Crystal	Symmetry	Case	Theory	Result
tetragonal Ti8Si	I4/mmm	(100) surface, 4.3 Å thick film	N12	work function φ 3.20 eV
monoclinic nickel(II) metavanadate	C2/c	(001) surface, 8.0 Å thick film	PBEsol	net magnetic moment μ 0.22 μ_B/atom